When tetragonal CaAgAu2 (P4/mmm, #123) is calculated with r2SCAN meta-GGA, the Fermi-level density of states is 0.27 per eV per atom.
We ran r2SCAN meta-GGA on tetragonal UNTe (P4/nmm, #129) and found that its Fermi-level density of states is 0.55 per eV per atom.